First-principles data

| formula | space group | functional | result |
|---|---|---|---|
| BaSrInSbO6 | F-43m | r²SCAN | largest purely electronic Pockels coefficient rel 0.05 pm/V; real part of the refractive index 2.011 |
| AlVO4 | P63mc, hexagonal | r²SCAN | largest purely electronic Pockels coefficient rel 2.06 pm/V |
| RbTl(SO4)2 | R32, rhombohedral | r²SCAN | largest purely electronic Pockels coefficient rel 1.25 pm/V |
| AgBiMo2O8 | I-4m2, tetragonal | r²SCAN | largest purely electronic Pockels coefficient rel 1.85 pm/V |